First-principles data

With optB88-vdW//rev-vdW-DF2, we obtain for the elementary step Mo((CH$_3$)$_3$CN)2(N(CH$_3$)$_2$)2(ads) → Mo((CH$_3$)$_3$CN)(N(CH$_3$)$_2$)2(ads) + (CH$_3$)$_3$CN(ads) on CO-precovered Mo(321) (5.4 CO nm⁻²) (surface cell area 1.67 nm²) (remark: the same calculation in rev-vdW-DF2 missed its lab check on clean surfaces' barriers; the barrier may be far too high, as the path may not begin at the reactant's lowest pose; the layer rearranges into a higher form than its reference, and a lower one may exist) an E$_a$ from the adsorbed reactant of 0.67 eV and a transition-state energy referenced to the vapour-phase reactant of -2.85 eV. Calculations on Mg and Sn co-doped wurtzite AlN (8.33% and 8.33% of cation sites, respectively) (stress-free, single Al$_{40}$Mg$_4$Sn$_4$N$_{48}$ special quasirandom structure, lowest-barrier path found without constraints for polarization reversal in 48 formula units) with DFT-LDA (remark: not checked against measurements) yield an energy barrier to polarisation reversal, ΔE$_b$ of 87.3 meV per formula unit. With r²SCAN on HSE06 geometries, we obtain for the complex formed by aluminum incorporated on the gallium sublattice and iron incorporated on the gallium sublattice in monoclinic Ga$_2$O$_3$ (charge 0, spin 5/2, on the Ga site with 6 O at a mean 2.00 Å and the Ga site with 6 O at a mean 2.00 Å, about C1 symmetry, nucleus: O with 1 Ga at 1.84 Å, 1 Al at 1.89 Å and 1 Fe at 1.96 Å, 1.96 Å from the atom with the most spin) a C$_Q$(¹⁷O) of 3.67 MHz and a spin-up minus spin-down electron count in the atom's Voronoi cell of 0.159 electrons. With RPBE//r²SCAN+rVV10, we obtain for the etch step HCl(g) → Cl (on 1 Ti) + H (on 1 O), with the surface's Ti-F formed (HCl splitting its H-Cl bond, starting over Ti and O) on fluorinated anatase TiO2(001), with 4.7 terminal F per nm² (1.28 nm² cell) (remark: not checked against measurements) an E$_{ads}$ before reaction (negative = bound) of 0.40 eV and a reaction energy ΔE$_r$ from the isolated reactants to the product of 0.25 eV.